HfTiSSe₃ in Pm, two-dimensional structure, thickness 1 layer / r2SCAN+D3(BJ) / cleavage energy E_cl 0.4 J/m2
LN-type ZnTiO₃, Ca on the Ti site, on 1 of 8 sublattice sites / r2SCAN / unit-cell parameter a 5.114 Å / c 13.96 Å / mean dopant-site bond length (CN = 3) 2.189 Å / relative change in mean atomic volume 2.794 %
Mg6ZnIn2 in P-62m, Cd substituting for Mg (12-fold site), 1 in 18 / SevenNet-0 (machine-learned potential) / substitutional energy 0.1 eV
YAgS₂ in P4̄2₁m, (001) slab, 12.2 Å thick film / r2SCAN+SOC / ionization potential (IP) 5.5 eV